Calculated properties

Compound & Symmetry & Theory & Remark & Magnetization M [μB per atom] \\
\hline
Cr3GaC2 & P63/mmc & r²SCAN & - & 0.38 \\
RbPt2S3 & R-3m & HSE06 & - & 0.00 \\
TcCaO$_{3}$ & Pnma & GGA-PBEsol & - & 0.00 \\
AgCdAlTe3 & C2221 & r2SCAN+rVV10 & - & 0.00 \\
VCr$_{2}$O$_{8}$ & C2/m & r2SCAN+rVV10 & the magnetic order is undecided & 0.09 \\
Ga$_{2}$Sb$_{2}$Te$_{5}$ & C2/m & rev-vdW-DF2 & - & 0.00 \\
Sn$_{2}$RuLa & Cmcm & r²SCAN & - & 0.00 \\
Ta$_{63}$ScN$_{64}$ & Fm$\bar{3}$m & r²SCAN & - & 0.00 \\
Ti2CoNi5 & Cmcm & r²SCAN & - & 0.10 \\
Sn$_{2}$Te$_{3}$ & R$\bar{3}$m & rev-vdW-DF2 & - & 0.00 \\
CsCl-type CdEu & - & r²SCAN & - & 0.00 \\
VLiP$_{2}$Se$_{6}$ & C2 & r2SCAN+rVV10 & the magnetic order is undecided & 0.20 \\
BiLuO$_{2}$ & R$\bar{3}$m & r²SCAN & - & 0.00 \\
Na2Ti3O7 & P21/m & GGA-PBEsol & - & 0.00 \\
K2TlGdI6 & C2 & r²SCAN & the magnetic order is undecided & 0.70 \\
ReTaAs & Pnma & r²SCAN & - & 0.00 \\
BeGeAsP & Cc & r2SCAN+rVV10 & - & 0.00 \\
TiSeCl & P2$_{1}$/m & HSE06+D3 & - & 0.00 \\
orthorhombic Ca$_{3}$AsN & - & r²SCAN & - & 0.00 \\
BeTe & F-43m & r2SCAN+rVV10 & - & 0.00 \\
SnNa$_{8}$Sb$_{4}$ & Fd$\bar{3}$m & r2SCAN+rVV10 & - & 0.00 \\
Ho$_{2}$LaSi$_{4}$ & Immm & r²SCAN & 4f moments left out & 0.00 \\
Sr$_{24}$Hf$_3$TcO$_{32}$ & Pm$\bar{3}$m & r²SCAN & the magnetic order is undecided & 0.05 \\
Ba3Nb4O12 & P4/mmm & r²SCAN & - & 0.00 \\